tetragonal ZnSnP$_2$(100) on a tetragonal Si$_3$Ge(110) [diamond structure (100)] substrate, coincidence cell 2 / r2SCAN+rVV10 / shortest interatomic distance across the interface 2.28 angstrom
tetragonal ZnP$_2$(001) covered by cubic BaO(100) / r2SCAN+rVV10 with HSE06 band edges / VBO (film relative to the substrate) -0.69 eV / CBO (film relative to the substrate) 0.41 eV
TiSi(111) film on Si(001) substrate, Ni on the Ti site at the interface, 2D concentration of 1.12×10¹⁴ atoms per cm² / HSE (remark: another sort of site lies lower; an idealized interface; the same calculation in r2SCAN failed its lab check) / electron injection barrier at the contact 0.53 eV / hole barrier height 0.62 eV
Te in place of Si at the interface of NiSi(001) on Si(001), 1.12×10¹⁴ per cm² / r²SCAN (remark: a nearly equal site gives another shift; the contact is strongly strained; the reference site may not be converged; an idealized interface; this method failed its lab check) / ΔE$_{seg}$ (bulk Si → interface) -2.27 eV / energy to transfer the dopant from the NiSi interior to the interface -2.26 eV / impurity energy in bulk NiSi relative to bulk silicon -0.01 eV
tetragonal YB$_4$(110)/hexagonal AlN(10$\bar{1}$0) / r2SCAN+rVV10 with HSE06 band edges (remark: this method failed a lab check: a barrier's change between two metals on one substrate) / electron barrier height 2.71 eV / hole barrier height 2.93 eV
cubic SrTiO$_3$(110) covered by orthorhombic GdScO$_3$(100) / r2SCAN+rVV10 with HSE06 band edges (remark: 4f levels left out) / VBO (film relative to the substrate) -0.21 eV / CBO (film relative to the substrate) 2.74 eV
ZrB12 on Ge(111) / r2SCAN with HSE06 band edges (remark: this method failed its lab check) / electron barrier height 0.58 eV / hole barrier height 0.07 eV
monoclinic ZrTe$_3$(001)/rhombohedral B(11$\bar{2}$0) / r2SCAN+rVV10 with HSE06 band edges (remark: this method failed a lab check: a barrier's change between two metals on one substrate) / electron barrier height 2.12 eV / hole barrier height -0.06 eV
orthorhombic Rb$_2$S$_3$(100) on a TiO$_2$(101) [I4$_1$/amd] substrate / r2SCAN+rVV10 / ideal work of separation (W$_{sep}$) 0.61 J m⁻² / shortest interatomic distance across the interface 2.46 angstrom / interfacial dipole -0.27 eV
cubic NiAl(110)/cubic YN(100) / r2SCAN+rVV10 with HSE06 band edges (remark: this method failed a lab check: a barrier's change between two metals on one substrate) / electron barrier height -0.15 eV / hole barrier height 1.22 eV
GaAs/GaPSb (Sb fraction 0.375) heterostructure, pseudomorphic on GaAs(110) / HSE06 + SOC / VBO (first layer relative to the second layer) -0.259 eV / calculated bandgap of the first layer 1.304 eV
Sr/InGaAs$_2$(001) / r²SCAN / interfacial energy γ -3.13 J m⁻²
NiGe(212)/Ge(001) contact with Si dopant atoms on interfacial Ge sites, 2D concentration of 1.55×10¹⁴ atoms per cm² / HSE (remark: a coarse k-mesh; an idealized interface; the same calculation in r2SCAN failed its lab check) / change in the conduction-band Schottky barrier with dopant segregation (doped − undoped) 0.02 eV
KNb$_{0.75}$Sb$_{0.25}$O$_3$/KTaO$_3$ heterostructure, pseudomorphic on SrTiO$_3$(001) / a dielectric-dependent hybrid + SOC (remark: this method failed a lab check: barrier for electrons) / CBO (second layer relative to the first layer) 0.594 eV
orthorhombic Y$_3$Ge$_5$(001) on a monoclinic HfTe$_3$(001) substrate / r2SCAN+rVV10 / ideal work of separation (W$_{sep}$) 0.58 J m⁻² / shortest interatomic distance across the interface 3.18 angstrom / work function of the film minus that of the substrate -0.61 eV
amorphous SiO2/largely crystalline HfO2 with an oxide layer of 50% La and 50% Nb, at 10.9×10¹⁴ cations/cm² / r²SCAN (remark: a learned potential made the glass; this method failed its lab check) / threshold voltage shift ΔV$_{th}$ -0.447 V / added stack thickness Δt 4.671 angstrom / excess energy per cation over the crystalline oxide -0.347 eV
a-Hf$_{0.6}$Ti$_{0.4}$O$_2$–GaN interface / r²SCAN (remark: a learned potential made the glass) / insulator mass density ρ 6.734 g/cc / ε$_∞$ of the gate dielectric 4.366
ScRe2 on α-Ga2O3(0001) / r²SCAN / interfacial energy γ -3.26 J m⁻²
R-3c Al2O3(01-12) on Pnma YFeO3(110) / r2SCAN+rVV10 with HSE06 band edges / VBO (film relative to the substrate) -1.01 eV / CBO (film relative to the substrate) 3.55 eV
Fm-3m NdSb(100) on Pm-3m SrTiO3(100) / r2SCAN+rVV10 with HSE06 band edges (remark: this method failed a lab check: a barrier's change between two metals on one substrate; 4f levels left out) / electron barrier height 0.22 eV / hole barrier height 3.12 eV
cubic AlP(110) covered by orthorhombic Ag$_2$GeS$_3$(100) / r2SCAN+rVV10 with HSE06 band edges / VBO (film relative to the substrate) 0.13 eV / CBO (film relative to the substrate) -0.52 eV
tetragonal Ti$_5$Si$_4$(101) on a hexagonal C(0001) substrate / r2SCAN+rVV10 / ideal work of separation (W$_{sep}$) 0.41 J m⁻² / shortest interatomic distance across the interface 2.37 angstrom / work function of the film minus that of the substrate 0.17 eV
a-HfO$_2$–crystalline W$_3$Mo interface / r2SCAN with HSE06 band edges (remark: a learned potential made the glass; doubtful) / hole barrier height 3.966 eV
InAs/GaSb on GaSb(001) / HSE06 + SOC / CBO (second layer relative to the first layer) 0.881 eV / VBO (first layer relative to the second layer) -0.555 eV / calculated bandgap of the first layer 0.263 eV / calculated bandgap of the second layer 0.589 eV [experimental value: the interface of GaSb with InAs: valence band offset = 0.51 eV (in size); the interface of InAs with GaSb: conduction band offset = 0.88 eV (GaSb's edge is the higher, 300 K)]
Hf2Ni on 4H-SiC(000-1) / r2SCAN with HSE06 band edges (remark: this method failed its lab check) / electron barrier height 1.55 eV / hole barrier height 1.58 eV
CuPd(110)/MgF$_2$(101) stack / r2SCAN+rVV10 / interfacial separation 2.26 angstrom
P-4m2 AlGaAs2(100) [zincblende (110)] on F-43m GaP(110) / r2SCAN+rVV10 with HSE06 band edges (remark: not checked against measurements) / VBO (film relative to the substrate) 0.31 eV / CBO (film relative to the substrate) -0.15 eV
RuAl(110) on Si2N2O(110) (sinoite structure) / r2SCAN+rVV10 / interfacial separation 1.86 angstrom
Ni on InP(110) / r2SCAN with HSE06 band edges (remark: this method failed a lab check: a barrier's change between two contacts on one III–V crystal; this method failed a lab check: a barrier's change between two nitrides or other such compounds on Si or Ge) / electron barrier height 0.51 eV / hole barrier height 0.83 eV [experimental value: Ni on InP: Schottky barrier for electrons = 0.32 eV (300 K, n-type, highest reported value), Schottky barrier for holes = 1.14 eV ((100) face, 300 K, p-type, chemically etched surface, C-V)]
single-layer Sb$_2$Te$_3$ on a TiSe$_2$ electrode / r2SCAN+rVV10 / W$_{ad}$ (unrelaxed) 0.273 J m⁻² / interfacial spacing 3.401 angstrom / work function Φ of the contact 5.523 eV / change in E$_{vac}$ after adding the 2D layer -0.547 eV
GaAs0.125P0.75Sb0.125/GaP on GaP(001) / HSE06 + SOC / CBO (second layer relative to the first layer) 0.107 eV / VBO (first layer relative to the second layer) 0.549 eV / calculated bandgap of the first layer 1.562 eV / calculated bandgap of the second layer 2.218 eV
WC-type ZrTe(10$\bar{1}$0) on a tetragonal CuInS$_2$(110) substrate / r2SCAN+rVV10 / shortest interatomic distance across the interface 3.01 angstrom / interfacial dipole -0.47 eV